First-principles data

DFT-LDA run on Cu1 O2 Sn1 (P4mm) finished: average DOS within approximately ±0.2 eV of the Fermi level = 0.443 states/eV per atom, ⟨v_F⟩ = 3.291 10⁵ m/s